Computed values

r²SCAN+rVV10 with HSE06 band edges gives the Te_i defect in YAgTe2 (yttrium silver telluride) (#113) a zero phonon line (hole capture at charge -1) of 1.12 eV, a relaxation energy (hole capture at charge -1) of 0.49 eV, a mean phonon energy (hole capture at charge -1) of 11 meV, a lower bound on the Huang Rhys factor (hole capture at charge -1) of 46.5, a classical barrier to nonradiative capture (hole capture at charge -1) of 0.20 eV and an emission peak if radiative (hole capture at charge -1) of 0.63 eV.